First-principles data

Ba2Ti6O13 [C2/m], Y substituting for Ti (site 3 of 3), 1 in 12 by DFT (r2SCAN) -> near-Fermi-level density of states (DOS, window half-width ≈ 0.4 eV) 0.300 states/eV per atom
4H-silver [P63/mmc], substitutional Ta (site 2 of 2), 1 in 36 by DFT (PBEsol) -> near-Fermi-level density of states (DOS, window half-width ≈ 0.4 eV) 0.356 states/eV per atom
La2Rh3ZnSi4 [P-4m2] by r2SCAN+SOC -> near-Fermi-level density of states (DOS, window half-width ≈ 0.4 eV) 0.585 states/eV per atom
Tl2WCl4Br2 [C2/m] by mBEEF -> near-Fermi-level density of states (DOS, window half-width ≈ 0.4 eV) 0.818 states/eV per atom
niobium by DFT (PBEsol) -> near-Fermi-level density of states (DOS, window half-width ≈ 0.4 eV) 1.370 states/eV per atom
TiNbCo8Al2 [P3m1], neutral antisite Co on the Al sublattice (next to 3 Al, 12 Co and 1 Ti), 36-atom cell by DFT (PBEsol) -> near-Fermi-level density of states (DOS, window half-width ≈ 0.4 eV) 1.293 states/eV per atom, spin polarisation in the vicinity of the Fermi level -19.95 %, M_tot per cell 15.01 μ_B, highest spin magnetic moment among all atomic sites 1.392 μ_B
W2IrRh [I4/mmm], neutral Ir vacancy, 32-atom cell by HSEsol -> near-Fermi-level density of states (DOS, window half-width ≈ 0.4 eV) 0.441 states/eV per atom
Sc2C [P-3m1], O substituting for C, 1 in 9 by hybrid DFT (HSE06) -> near-Fermi-level density of states (DOS, window half-width ≈ 0.4 eV) 0.596 states/eV per atom
Y2Sc4Sn3O2 [I4/mmm] by DFT (r2SCAN) -> near-Fermi-level density of states (DOS, window half-width ≈ 0.4 eV) 0.508 states/eV per atom
Y2Pt3NiGe4 [C222], substitutional Al impurity at the Ge site (site 2 of 3), 1 in 12 by TM -> near-Fermi-level density of states (DOS, window half-width ≈ 0.4 eV) 0.536 states/eV per atom
RhIr2Te6 [C2/m], substitutional Sb impurity at the Ir site, 1 in 12 by HISS -> near-Fermi-level density of states (DOS, window half-width ≈ 0.4 eV) 0.234 states/eV per atom
Ti5RuFe4 [P4/mmm], substitutional Hf impurity at the Ti site (site 1 of 3), 1 in 20 by hybrid DFT (HSE06) -> near-Fermi-level density of states (DOS, window half-width ≈ 0.4 eV) 0.148 states/eV per atom
MgLaRh4 [F-43m], neutral Mg vacancy, 24-atom cell by hybrid DFT (HSE06) -> near-Fermi-level density of states (DOS, window half-width ≈ 0.4 eV) 0.627 states/eV per atom
Ta2Pd [Fmmm], neutral antisite Ta on the Pd sublattice, 27-atom cell by r2SCAN+rVV10+SOC -> near-Fermi-level density of states (DOS, window half-width ≈ 0.4 eV) 0.802 states/eV per atom
YRh4Ga2Al [R-3m], neutral antisite Al on the Rh sublattice (14-fold site), 32-atom cell by DFT (PBEsol) -> near-Fermi-level density of states (DOS, window half-width ≈ 0.4 eV) 0.412 states/eV per atom
Hf2TiTaN [P4/mmm] by DFT (PBEsol) -> near-Fermi-level density of states (DOS, window half-width ≈ 0.4 eV) 0.741 states/eV per atom